First-principles data

Task: estimate the HSE06 ΔSCF result for an Al atom (bonded to 4 O at 1.85 to 1.93 Å; 1.7 Å from the defect's centre; 4.1 Å into the amorphous Al2O3 from the interface) at an O vacancy (charge 0; 4.4 Å into the amorphous Al2O3 from the interface) in a stack of amorphous Al₂O₃ layer on beta-Ga₂O₃(-201) (remark: atoms' shifts narrowly missed their lab check; one small model of the interface; the glass has partly ordered; the frozen core made Al's shifts 12% off in test molecules).
Answer: Al 2p core-level shift relative to the same atom in the defect-free structure -0.71 eV

Q: What does HSE06 ΔSCF on r2SCAN geometries give for the point defect Ti_{Al} in rhombohedral LaAlO₃ in R-3c, rhombohedral (charge +1, atom: Al with 6 O at 1.88 to 1.91 Å, 3.8 Å from the defect) (remark: such values missed their lab check, which had only other elements)?
A: The change in aluminum 2p binding energy from its perfect-crystal value is 0.10 eV.

Q: What does r2SCAN ΔSCF on HSE06 geometries give for an Al atom (bonded to 5 O at 1.78 to 1.89 Å; 1.7 Å from the defect's centre; 4.2 Å into the amorphous Al2O3 from the interface at the Ga face (0001) of Al0.25Ga0.75N) at an O vacancy (charge +2; 2.7 Å into the amorphous Al2O3 from the interface at the Ga face (0001) of Al0.25Ga0.75N) in a stack of Al2O3 on Al0.25Ga0.75N(0001) (remark: atoms' shifts narrowly missed their lab check; one small model of the interface; the glass has partly ordered; the frozen core made Al's shifts 12% off in test molecules; includes this model's interface dipole)?
A: The Al 2p binding energy shift referenced to the average in the interior of defect-free Al₀.₂₅Ga₀.₇₅N is 2.10 eV.

Q: What does PBEsol ΔSCF on r2SCAN geometries give for the (Al_{Si} + Si_{Hf}) complex in HfSiO₄ in I4₁/amd, tetragonal (charge -1, atom: Al with 4 O at 1.74 to 1.78 Å, part of the defect) (remark: such values missed their lab check, which had only other elements)?
A: The Al 2p core-level shift with respect to Al_Si in the -1 charge state is 0.65 eV.

Task: estimate the PBEsol ΔSCF on HSE06 geometries result for an Al atom (bonded to 4 O at 1.76 to 1.86 Å and 1 F at 1.91 Å; bonded to the added F; 0.2 Å into the amorphous InGaZnO4 from the interface) at an O vacancy with added F (charge +1; 0.7 Å into the amorphous Al2O3 from the interface) in a stack of amorphous Al2O3 on amorphous InGaZnO4 (remark: atoms' shifts narrowly missed their lab check; one small model of the interface; includes a wider rearrangement of the stack; the frozen core made Al's shifts 12% off in test molecules).
Answer: Al 2p core-level shift relative to the same atom in the defect-free structure 0.54 eV, initial-state contribution to the Al 2p core-level shift relative to the same atom without the defect 0.48 eV and screening part of the defect-induced Al 2p core-level shift (same atom, with vs. without the defect) 0.06 eV

Task: estimate the r2SCAN ΔSCF result for the (Al_{Hf} + La_{Hf}) complex in baddeleyite-type HfO₂ (charge -2, atom: Al with 6 O at 1.83 to 2.15 Å, part of the defect) (remark: such values missed their lab check, which had only other elements).
Answer: Al 2p core-level shift with respect to Al_Hf in the -1 charge state -0.47 eV, Al 2p initial-state CLS vs. Al_Hf (q = -1) -0.48 eV and final-state screening term in ΔE_B(Al 2p) relative to Al_Hf(q = -1) 0.01 eV

Q: What does HSE06 ΔSCF give for an Al atom (bonded to 5 O at 1.80 to 2.00 Å; 2.6 Å from the defect's centre; 3.3 Å into the amorphous Al2O3 from the interface) at an O vacancy (charge +2; 3.1 Å into the amorphous Al2O3 from the interface) in a stack of a-HfO₂ on a-Al₂O₃ (remark: atoms' shifts narrowly missed their lab check; one small model of the interface; atoms move off their sites; the defect has rebonded away from its first site; the frozen core made Al's shifts 12% off in test molecules)?
A: The Al 2p core-level shift relative to the same atom in the defect-free structure is 1.23 eV.

Q: What does r2SCAN ΔSCF give for the (Al_{Zn} + Hᵢ) complex in zinc blende ZnS (charge 0, atom: Al with 1 H at 1.64 Å and 4 S at 2.32 to 2.56 Å, part of the defect) (remark: such values missed their lab check, which had only other elements)?
A: The Al 2p core-level shift with respect to Al_Zn in the +1 charge state is -1.08 eV, the Al 2p initial-state CLS vs. Al_Zn (q = +1) is -1.03 eV and the final-state screening term in ΔE_B(Al 2p) relative to Al_Zn(q = +1) is -0.05 eV.

Q: What does HSE06 ΔSCF give for an Al atom (bonded to 1 H at 1.61 Å and 3 O at 1.71 to 1.80 Å; bonded to the added H; 4.3 Å into the amorphous Al2O3 from the interface at the Ga face (0001) of GaN) at interstitial H (charge -1; 3.3 Å into the amorphous Al2O3 from the interface at the Ga face (0001) of GaN) in a stack of Al₂O₃/GaN(0001) stack (remark: atoms' shifts narrowly missed their lab check; one small model of the interface; the glass has partly ordered; includes a wider rearrangement of the stack; the frozen core made Al's shifts 12% off in test molecules)?
A: The Al 2p core-level shift relative to the same atom in the defect-free structure is -0.56 eV.

Task: estimate the LAK ΔSCF on r2SCAN geometries result for an Al atom (bonded to 4 O at 1.83 to 2.01 Å and 2 Mo at 2.80 to 3.14 Å; 2.4 Å into the amorphous Al2O3 from the electrode's outer plane) in a stack of amorphous Al2O3 between Mo(110) electrodes (remark: atoms' shifts narrowly missed their lab check; one small model of the interface; the stack has a lower, rebuilt form; the shift's zero is unsure by a few tenths of an eV; the frozen core made Al's shifts 12% off in test molecules).
Answer: Al 2p binding energy shift relative to the average in amorphous Al₂O₃ at 3 to 5.5 Å from the metal -1.12 eV

Task: estimate the PBEsol ΔSCF on HSE06 geometries result for an Al atom (bonded to 4 O at 1.69 to 1.97 Å; 2.8 Å from the defect's centre; 3.4 Å into the amorphous Al2O3 from the interface) at an O vacancy (charge +2; 0.8 Å into the amorphous Al2O3 from the interface) in a stack of Al2O3 on cation-terminated In0.5Ga0.5As(001) (remark: atoms' shifts narrowly missed their lab check; one small model of the interface; the alloy is an ordered stand-in; atoms move off their sites; the frozen core made Al's shifts 12% off in test molecules).
Answer: Al 2p chemical shift from the average binding energy in the bulk-like region of the amorphous Al₂O₃ in the absence of the defect 0.76 eV, Al 2p binding energy shift due to initial-state effects, relative to the line averaged over the interior of the amorphous Al₂O₃ before the defect is introduced 0.72 eV and final-state relaxation component of the aluminum 2p photoemission shift from the average line inside the amorphous Al₂O₃ before the defect is introduced 0.04 eV

Q: What does PBEsol ΔSCF on HSE06 geometries give for an Al atom (bonded to 4 O at 1.72 to 1.90 Å; 3.2 Å from the defect's centre; 5.9 Å into the amorphous Al2O3 from the other interface) at an O vacancy (charge +2; 6.7 Å into the amorphous Al2O3 from the interface) in a stack of Al2O3 on Si(001) (remark: atoms' shifts narrowly missed their lab check; one small model of the interface; includes a wider rearrangement of the stack; atoms move off their sites; a final state kept from drawing electrons into an empty level; the frozen core made Al's shifts 12% off in test molecules)?
A: The Al 2p core-level shift relative to the same atom in the defect-free structure is 1.15 eV, the initial-state contribution to the Al 2p core-level shift relative to the same atom without the defect is 1.24 eV and the screening part of the defect-induced Al 2p core-level shift (same atom, with vs. without the defect) is -0.09 eV.